Computed values

According to DFT-LDA, a (10-11)-oriented Bi4AuPd2 surface [R-3m] (thickness t = 7.8 Å) (remark: doubtful: it includes the strain energy of another functional's geometry) has an E_surf of 0.77 J m⁻².
At the MS-B86bl level, Mn substituting for Pd in PdIn [Pm-3m] (1 in 16) (remark: doubtful) shows a net spin magnetization integrated over the cell of 3.329 μB.
According to r2SCAN meta-GGA, tellurium replacing boron in Ta3B2 [P4/mbm] (1 out of 12) has an a of 6.279 Å, a c lattice constant of 3.340 Å, an average distance from the impurity site to its closest neighbour of 2.300 Å and a change in cell volume per atom of 4.825 %.
At the r2SCAN meta-GGA level, Se substituting for P (3-fold site) in Yb2Ni12P7 [P-6] (1 in 14) shows an a of 9.058 Å, a c lattice constant of 3.618 Å, a mean dopant–neighbour distance over the 3 closest atoms of 2.259 Å and a change in cell volume per atom of 1.352 %.
At the WC level, AlGaS3 [R3c] (remark: doubtful: it includes the strain energy of another functional's geometry) shows an E_f of -0.85 eV per atom.
At the WC level, lanthanum replacing strontium (next to 2 Mg and 5 Zn) in ordered SrMg0.25Zn0.75 [Pmm2] (1 out of 16) shows a density of states N(E) averaged over approximately EF ± 0.4 eV of 0.918 states/eV per atom.
According to DFT (PBEsol), AlCr2V3 [P4/mmm] has a density of states N(E) averaged over approximately EF ± 0.4 eV of 0.883 states/eV per atom.
According to HSE06 hybrid DFT, tantalum replacing niobium (site 2 of 2) in NbAlO4 [P2] (dopant: Ta, 8.33%) (remark: doubtful: the cell isn't fully relaxed) has a computed width of the largest electronic gap close to EF of 4.782 eV and a computed electronic gap between occupied and empty levels of 4.782 eV.